Simulation summary

According to r2SCAN, Ba3SrZn2Bi2Sb2 (Pm, no. 6) has an avg. 1NN shell distance (Bi site) of 2.691 Å.
According to r²SCAN+D3(BJ), ScBi3Se4Te2 (Cm, no. 8) has an avg. 1NN shell distance (Bi site) of 2.963 Å.